| Formula | System | Functional | Remark | Barrier to hop into a neighbouring Ta vacancy [eV] |
|---|---|---|---|---|
| substitutional potassium on an tantalum site in a-TaC | mean value over the sites sampled | PBEsol on r2SCAN geometries | not checked against measurements; a learned potential made the glass; only 1 site gave a value; sites were chosen for an easy hop of the host's atom | 0.33 |
| B on Ta's site in amorphous Ru37Ta37N26 | mean over sites | r²SCAN | not checked against measurements; a learned potential made the glass; only 1 site gave a value; sites were chosen for an easy hop of the host's atom | 0.39 |
| substitutional bismuth on an tantalum site in a-Ta4N5 | mean value over the sites sampled | r²SCAN | not checked against measurements; a learned potential made the glass; only 2 sites gave a value; sites were chosen for an easy hop of the host's atom | 1.31 |